- cubic ordered Sc<sub>0.25</sub>Al<sub>0.75</sub>N (P-43m): DFT-LDA (remark: doubtful: it includes the strain energy of another functional's geometry) E<sub>mix</sub> (ref. AlN and ScN, both F-43m) 81.77 meV/atom